Computed values

crystal; space group; theory; main EELS peak energy (TDDFT) [eV]
orthorhombic Pr3Cu4Si4; Immm; time-dependent r2SCAN; 15.6
monoclinic Ag2RuF6; C2/m; time-dependent r2SCAN; 29.7
Si; -; time-dependent LDA; 16.7
orthorhombic Ba2MnSe3; Pnma; time-dependent r2SCAN; 23.7
trigonal Fe4AlGe; P3m1; time-dependent r2SCAN; 21.0
cubic MgRu4Si3; Im-3m; time-dependent r2SCAN; 24.7
vacancy-ordered double perovskite Cs2TcCl6; Fm-3m; time-dependent r2SCAN; 23.4
monoclinic Sr3Al2P4; C2/c; time-dependent r2SCAN; 14.8
cubic V6AlSn; Pm-3; time-dependent r2SCAN; 19.0
orthorhombic FeSi2; -; time-dependent r2SCAN; 21.6
orthorhombic FeSiB; Cmcm; time-dependent r2SCAN; 21.8
MgFe2Mo2O8Cl2; C2/m; time-dependent r2SCAN; 20.4
cubic SnTe; -; time-dependent r2SCAN; 14.5
triclinic Co(C6H6O2N4S)2(NO3)2; P-1; time-dependent r2SCAN; 23.5
rhombohedral Hf2CN; R-3m; time-dependent r2SCAN; 22.7
cubic K2TcBr6; Fm-3m; time-dependent r2SCAN; 22.2